Within HSE06, SnIn$_{3}$Fe$_{3}$CoO$_{12}$ [P6$_{3}$mc, hexagonal] is found to have a formation energy of -1.7 eV per atom. LaPd7Si2 [P21/m] (no spin) was studied in r²SCAN, where its formation energy equals -0.6 eV per atom. Within r2SCAN+rVV10, CoTlCs$_{2}$ICl$_{5}$ [I4/mmm, tetragonal] is found to have a formation energy of -1.5 eV per atom. Within r2SCAN+rVV10, Au$_{4}$NiS$_{3}$ [Pm, monoclinic] is found to have a formation energy of -0.2 eV per atom. ZnRhW$_{2}$ [Pmma, orthorhombic] was studied in r²SCAN, where its formation energy equals -0.2 eV per atom. Within r²SCAN, InSc$_{2}$N$_{2}$ [P4/nmm, tetragonal] is found to have a formation energy of -1.7 eV per atom. Within r²SCAN, Hf$_{3}$Si$_{5}$ [P$\bar{6}$m2, hexagonal] is found to have a formation energy of -0.3 eV per atom. Within r²SCAN, YAl3N4 [Pmn21] is found to have a formation energy of -1.6 eV per atom. In the lab, HBO2 (phase not stated) shows a formation enthalpy of -794.25 kJ/mol (298.15 K). Within r²SCAN, HBO$_{2}$ [Pca2$_{1}$, orthorhombic] is found to have a formation energy of -2.0 eV per atom. MoBa$_{2}$N$_{2}$ [P$\bar{1}$, triclinic] was studied in r²SCAN, where its formation energy equals -0.8 eV per atom. Nb$_{3}$N$_{2}$ [P6$_{3}$/mmc, hexagonal] was studied in r²SCAN, where its formation energy equals -1.0 eV per atom. Mg2Ga2O5 [C2/m] was studied in r²SCAN, where its formation energy equals -2.5 eV per atom. Within r²SCAN, Pd$_{7}$Ni$_{2}$Te [C2/m, monoclinic] is found to have a formation energy of -0.1 eV per atom. GaYSrTe$_{4}$ [C2/m, monoclinic] was studied in r²SCAN, where its formation energy equals -1.3 eV per atom. Hf$_{2}$GeN$_{4}$ [Fd$\bar{3}$m, cubic] was studied in r²SCAN, where its formation energy equals -1.2 eV per atom. Within r2SCAN+rVV10, Au$_{2}$SbO$_{3}$ [P$\bar{1}$, triclinic] is found to have a formation energy of -0.8 eV per atom. Within r²SCAN, In$_{3}$La$_{2}$N$_{5}$ [Cmc2$_{1}$, orthorhombic] is found to have a formation energy of -0.7 eV per atom. Within r²SCAN, CoPd3As2 [P-62m] is found to have a formation energy of -0.3 eV per atom. Within r²SCAN, Y2BC2H [Pnma] is found to have a formation energy of -0.6 eV per atom. Within r2SCAN+rVV10, In2SbTe2 [Pm] is found to have a formation energy of -0.3 eV per atom. ZnHfO3 [P21] was studied in r²SCAN, where its formation energy equals -2.9 eV per atom. V14Mn11C10 [I4/m] was studied in r²SCAN, where its formation energy equals -0.4 eV per atom. Al$_{5}$Ag$_{38}$Ta$_{8}$Sc$_{29}$ [P4/mmm, tetragonal] was studied in r²SCAN, where its formation energy equals -0.3 eV per atom. Within GGA-PBEsol, Zn$_{3}$Ti$_{2}$Si [Fmmm, orthorhombic] is found to have a formation energy of -0.4 eV per atom. AuCuGe [Pnma, orthorhombic] was studied in r²SCAN, where its formation energy equals 0.1 eV per atom. Within r²SCAN, TiCoCu$_{2}$S$_{4}$ [I$\bar{4}$2m, tetragonal] is found to have a formation energy of -0.8 eV per atom. Within r²SCAN, Sc$_{4}$CS$_{5}$ [P$\bar{1}$, triclinic] is found to have a formation energy of -1.9 eV per atom. Within r2SCAN+rVV10, YCuGe [P63/mmc] is found to have a formation energy of -0.8 eV per atom. Sn$_{6}$Ge [C2/c, monoclinic] was studied in r²SCAN, where its formation energy equals 0.0 eV per atom. Within r2SCAN+rVV10, Cu3SF [I-4] is found to have a formation energy of -0.6 eV per atom. ordered W$_{0.25}$Mo$_{0.75}$N$_{2}$ [P$\bar{6}$m2, hexagonal] was studied in r²SCAN, where its formation energy equals -0.4 eV per atom. MoCrBaTe$_{4}$ [P$\bar{1}$, triclinic] was studied in r²SCAN, where its formation energy equals -0.8 eV per atom.